{"compound": "Zr2Al", "space_group": "I4/mcm", "method": "r2SCAN", "W_adh with Al(111) (DFT, r²SCAN) [J m-2]": 3.24}
{"compound": "Ca₂Au₂Pb", "space_group": "P4/mbm", "method": "r2SCAN", "W_adh with Al(111) (DFT, r²SCAN) [J m-2]": 1.17, "interfacial energy with Al(111) (r2SCAN) [J m-2]": 0.43, "wetting ratio Wad/2γ with Al(111) (r²SCAN)": 0.621}
{"compound": "YCoC", "space_group": "P4₂/mmc", "method": "r2SCAN", "W_adh with Al(111) (DFT, r²SCAN) [J m-2]": 2.49, "wetting ratio Wad/2γ with Al(111) (r²SCAN)": 1.318}